First-principles data

We ran r2SCAN meta-GGA on tetragonal CrRuV$_{6}$ in P4/mmm and found that its electronic density of states near the Fermi level (within about 0.2 eV) is 1.034 states/eV per atom.
We ran rVV10 on Ag2GeS3 in Cm (remark: doubtful: it includes the strain energy of another functional's geometry) and found that its energy relative to the Imm2 ordering is 92.74 meV/atom.
When cubic Li$_{3}$NaO$_{12}$Ta$_{4}$ in Im$\bar{3}$ is calculated with HSE06 hybrid DFT, the calculated band gap E$_{g}$ is 4.06 eV.
When TiVSi in P4/nmm (on the lattice of HfVSi) is calculated with SevenNet-0 (machine-learned potential), the second-order elastic constant C$_{44}$ is 52.80 GPa and the isotropic Poisson ratio (VRH) is 0.371.
When orthorhombic NbO$_{6}$Rb$_{2}$Ta in Imm2 (+3.38% shear strain between [010] and [100]) is calculated with DFT (PBEsol), the E$_{strained}$ − E$_{unstrained}$ is 4.861 meV/atom and the τ is 3.474 GPa.
When orthorhombic BiCuSn in Fddd is calculated with DFT (PBEsol), the crystallographic density D$_{x}$ is 9.860 g/cm3, the average nearest-neighbor distance ⟨d$_{NN}$⟩ is 2.849 Å, the a is 5.563 Å, the unit-cell edge length b is 9.514 Å, the unit-cell edge length c is 19.92 Å and the average distance from the Cu site to its 10 nearest neighbors is 2.897 Å.
When tetragonal HgPb$_{4}$Te$_{5}$ in I4/mmm is calculated with GFN1-xTB (tight binding), the average volume per atom is 29.7 Å³/atom.
We ran HSE06 hybrid DFT on tetragonal AuIn$_{3}$N$_{4}$Sr$_{4}$ in I4mm and found that its electronic density of states near the Fermi level (within about 0.4 eV) is 0.192 states/eV per atom.
When triclinic AlGa$_{2}$InPSb$_{3}$ in P1 (P1 order with 83% unlike pairs) is calculated with DFT-LDA, the average volume per atom is 27.1 Å³/atom.
When monoclinic CNTi$_{2}$ in C2/m (-3% uniaxial strain along [100]) is calculated with DFT (PBEsol), the electronic density of states near the Fermi level (within about 0.2 eV) is 0.304 states/eV per atom, the E$_{strained}$ − E$_{unstrained}$ is 13.76 meV/atom and the axial stress under uniaxial loading (tensile positive) is -14.63 GPa.
When trigonal AsITe in P3m1 is calculated with rev-vdW-DF2, the reciprocal of the direction-averaged inverse hole effective mass is 0.428 mₑ, the VRH shear modulus G is 16.04 GPa, the Young's modulus E in the Hill approximation is 39.86 GPa, the second-order elastic constant C$_{11}$ is 66.62 GPa and the second-order elastic constant C$_{12}$ is 17.54 GPa.
We ran r2SCAN-L on orthorhombic Co$_{3}$O$_{4}$Sr in Cmmm and found that its electronic density of states near the Fermi level (within about 0.2 eV) is 0.775 states/eV per atom, its spin polarisation near the Fermi level is -99.54 % and its maximum site-projected spin moment is 2.212 μ_B.
We ran HSE06 hybrid DFT on Ag4PbBi in F-43m (remark: without LO-TO splitting) and found that its highest optical phonon frequency at Γ is 192 1/cm.
We ran SevenNet-l3i5 (machine-learned potential) on orthorhombic CoNi$_{3}$Si$_{4}$ in Pmc2$_{1}$ (-1.5% biaxial strain in the (001) plane) and found that its E$_{strained}$ − E$_{unstrained}$ is 2.755 meV/atom and its average in-plane stress (σ$_{xx}$ + σ$_{yy}$)/2 (tensile > 0) is -2.413 GPa.
When Na2PbSiSe4 in I-42m is calculated with r2SCAN meta-GGA, the average volume per atom is 27.1 Å³/atom.
When tetragonal Fr$_{2}$H$_{4}$Ni in I4/mmm is calculated with DD-RSH-CAM, the calculated minimum direct band gap is 4.915 eV and the optical transition energy (median) is 12.23 eV.